First-principles data

r2SCAN+rVV10 predicts that F₂ adsorbed on hydroxylated wurtzite ZnO(0001) with 5.6 bridging OH per nm² (coverage 0.92 per nm², reacted: split into 2 × F (on Zn), 1 F-F bond opened) (remark: a self-trapped state could be lower; the gap nearly closes, so it's sensitive to the cell and method; the slab has an unscreened polarization field) has a nonlocal vdW term of the adsorption energy of -0.14 eV.
r2SCAN+rVV10 predicts that Hf(NMe2)4 adsorbed on fluorinated anatase TiO2(101), with 5.2 terminal F and 5.2 bridging F per nm² (not dissociated, surface concentration 0.86E14 cm-2) (remark: the gap nearly closes, so it's sensitive to the cell and method; at best metastable, as a reacted form is lower in r2SCAN+rVV10) has a nonlocal vdW term of the adsorption energy of -0.70 eV.